ωB97M-V//r2SCAN+rVV10 gives the reaction O-H* + InCp → O-In* + CpH (InCp = (cyclopentadienyl)indium) on amorphous SiO2 with 4.1 OH/nm² (1.45 nm² periodic slab model) (remark: r2SCAN+rVV10 missed its lab check on barriers; one patch of a glass that a learned potential made; the adsorbed and transition states count from slightly different forms of the surface; the slab has a lower form) an activation energy from the adsorbed state of 1.04 eV. ωB97M-V//r2SCAN+rVV10 with a CCSD(T) cluster correction gives the reaction Ge-H* + SiCl4 → Ge-SiCl3* + HCl (ligand exchange on a hydrogen-ended surface) on dimerized Ge(100)-(2×1), θ(H) = 1 ML, one H on every dimer atom (1.28 nm² simulation cell) (remark: not checked against measurements) an activation barrier relative to the adsorbed state of 2.11 eV, an apparent activation energy (TS relative to the separated reactants) of 1.68 eV, a reverse reaction barrier relative to the adsorbed product state of 1.67 eV and a maximum uphill energy along the full pathway through desorption, from any state to any later one of 2.11 eV.